compound	symmetry	system	method	remark	net moment [μB per atom]	observed
Mg<sub>3</sub>Mn<sub>3</sub>CrO<sub>8</sub>	No. 12	-	r²SCAN	-	0.09	-
Rb2Co3MnF12	R-3m	-	r²SCAN	-	0.33	-
alpha-HMnO<sub>2</sub>	-	initial structure: Pnma	r²SCAN	not the ground state	1.00	-
Fe<sub>2</sub>CoMn	No. 123	-	LDA	-	1.69	-
LiPdCoF<sub>6</sub>	No. 102	-	r²SCAN	-	0.22	-
Th2Co17	R-3m	+3% uniaxial strain along [11-20]	PBEsol	-	1.22	unstrained Th2Co17 (Th2Zn17 type, R-3m): saturation moment per atom 1.27 μB (0 K)
VTaO4	Cmmm	-	PBEsol	-	0.32	-
β-cobalt	-	-	PBE	-	1.63	saturation moment per atom 1.8 μB (fcc)